Simulation summary

fluorinated monoclinic HfO2(001), with 7.6 bridging F per nm², C atom (in C4F5; bonded to 2 C, and to O of the surface) of reacted hexafluorobutadiene (split into C4F5 (on Hf and O) and F (on Hf)), coverage 0.95 per nm² / r2SCAN ΔSCF on r2SCAN+rVV10 geometries (remark: not checked against measurements; one of several forms of this termination; the surface is metastable, as it has a lower form; other products may be lower) / C 1s CLS vs. gaseous C₄F₆ (C bonded to 2 C and F) -1.43 eV / initial-state part of the C 1s shift (relative to C bonded to 2 C and F in gaseous C4F6) -0.05 eV / final-state (screening) part of the C 1s shift (relative to C bonded to 2 C and F in gaseous C4F6) -1.38 eV
Mo(110)-(2×1)-O (θ = 1/2, 3-fold hollow sites), C atom (in C2H6N; bonded to 3 H and N; one of 2 alike) of the adsorbed product of the step Ti(NMe2)4 → Ti(NMe2)3* + NMe2*, coverage 0.89 per nm² / PBEsol ΔSCF on r2SCAN+rVV10 geometries (remark: not checked against measurements; the product may have lower forms) / core-level C 1s binding-energy shift (relative to C bonded to 3 H and N in gaseous Ti(NMe2)4, a mean over 8 such atoms, after adding the adsorbate-free surface's work function) -0.46 eV
chlorine-passivated Si₀.₅Ge₀.₅(100)-2×1 surface (one Cl on each dimer atom), C atom (in C2H5; bonded to 2 H and C, and to Ge of the surface) of reacted ZnEt2 (split into C2H5ClZn (with Cl from the slab, on Cl) and C2H5 (on Ge)), coverage 0.82 per nm² / PBEsol ΔSCF on r2SCAN+rVV10 geometries (remark: not checked against measurements; one random arrangement of the alloy; other products may be lower) / C 1s binding energy shift referenced to C bonded to 2 H, C and Zn in gaseous diethylzinc -0.13 eV
fluorine-passivated Si(100)-2×1 surface with a single F on every dimer atom, C atom (bonded to 3 H and Al; C-Al 1.95 Å) of intact adsorbed AlMe3, coverage 0.85 per nm² / HSE06 ΔSCF on r2SCAN+rVV10 geometries (remark: not checked against measurements; at best metastable, as a reacted form is lower) / ΔEB(C 1s) relative to gaseous Me3Al (reference C bound to 3 H and Al) -1.02 eV